Calculated properties

r2SCAN meta-GGA predicts that the (101) surface of L10 NiZn (spin polarization neglected) has a surface formation energy of 1.67 J m⁻². DFT (PBE) predicts that the (001) surface of NaAlSi (P4/nmm, #129) has a surface formation energy of 0.24 J m⁻². r2SCAN meta-GGA gives the (100) surface of Cu3Au-type Mg₃In a surface formation energy of 0.80 J m⁻². r2SCAN meta-GGA predicts that the (20-21) surface of ScAgSn (P-62m) has a surface formation energy of 1.09 J m⁻². r2SCAN+rVV10 gives the (001) surface of Pb₂CdO₂Cl₂ (C2/m, #12) a surface formation energy of 0.19 J m⁻². r2SCAN meta-GGA gives the (10-17) surface of LiNdS₂ (R-3m, #166) a surface formation energy of 0.45 J m⁻². r2SCAN meta-GGA predicts that the (210) surface of YHg (Pm-3m) has a surface formation energy of 1.19 J m⁻². r2SCAN meta-GGA gives the (111) surface of HfRh₃C (Pm-3m, #221) a surface formation energy of 1.31 J m⁻². r2SCAN meta-GGA predicts that the (331) surface of Sc2OsRh (Fm-3m) has a surface formation energy of 2.27 J m⁻². r2SCAN meta-GGA gives the (010) surface of ScNi (Cmcm, #63) (spin polarization neglected) a surface formation energy of 1.22 J m⁻². r2SCAN meta-GGA gives the (111) surface of C15 CeOs₂ a surface formation energy of 2.08 J m⁻². r2SCAN meta-GGA gives the (11-21) surface of SmMgIn (P-62m, #189) a surface formation energy of 1.06 J m⁻². r2SCAN meta-GGA predicts that the (101) surface of ZrPdP (Pnma, #62) has a surface formation energy of 1.65 J m⁻². r2SCAN meta-GGA predicts that the (112) surface of tetragonal Mo₂B (I4/mcm, #140) has a surface formation energy of 3.25 J m⁻². r2SCAN meta-GGA predicts that the (211) surface of B2 YIn (Pm-3m) has a surface formation energy of 1.02 J m⁻². r2SCAN meta-GGA predicts that the (010) surface of B33 ZrNi (spin polarization neglected) has a surface formation energy of 1.65 J m⁻². r2SCAN meta-GGA predicts that the (110) surface of La₃Ga (Pm-3m, #221) has a surface formation energy of 0.78 J m⁻². r2SCAN meta-GGA gives the (001) surface of HfIrPd₂ (P4/mmm, #123) a surface formation energy of 2.24 J m⁻². r2SCAN meta-GGA predicts that the (112) surface of YCu₂Ga₂ (I4/mmm, #139) has a surface formation energy of 1.41 J m⁻². r2SCAN meta-GGA predicts that the (0001) surface of Re₅Os₃Pd₄ (R3m, #160) has a surface formation energy of 1.37 J m⁻². r2SCAN meta-GGA predicts that the (10-12) surface of Hf4GaC3 (P3m1) has a surface formation energy of 1.89 J m⁻². r2SCAN meta-GGA predicts that the (10-11) surface of Ti (P6/mmm, #191) has a surface formation energy of 2.20 J m⁻². Experimentally, Ti (P63/mmc) has a mean surface energy of 1.7 J/m². DFT (PBE) gives the (111) surface of cubic Laves phase SrPd2 (Fd-3m) (another cut) a surface formation energy of 0.94 J m⁻². r2SCAN meta-GGA gives the (10-1) surface of Sr2TiO4 (P21/c) a surface formation energy of 0.86 J m⁻². r2SCAN meta-GGA gives the (100) surface of ZrNbC₂ (I4₁/amd, #141) a surface formation energy of 1.53 J m⁻². r2SCAN meta-GGA predicts that the (013) surface of LaMgAl (Imma, #74) has a surface formation energy of 1.08 J m⁻². r2SCAN meta-GGA predicts that the (001) surface of NbReOs₂ (Cmcm, #63) has a surface formation energy of 2.56 J m⁻². r2SCAN meta-GGA gives the (110) surface of chalcopyrite CuInTe₂ a surface formation energy of 0.35 J m⁻². r2SCAN meta-GGA predicts that the (110) surface of B2 RhGa has a surface formation energy of 1.29 J m⁻². r2SCAN meta-GGA gives the (11-21) surface of Y₂PdSi₃ (P6/mmm, #191) a surface formation energy of 1.42 J m⁻². r2SCAN meta-GGA gives the (0001) surface of LaMgIn (P6₃/mmc, #194) a surface formation energy of 0.88 J m⁻². r2SCAN meta-GGA gives the (11-22) surface of α-quartz BeF₂ (P3₁21, #152) a surface formation energy of 0.84 J m⁻².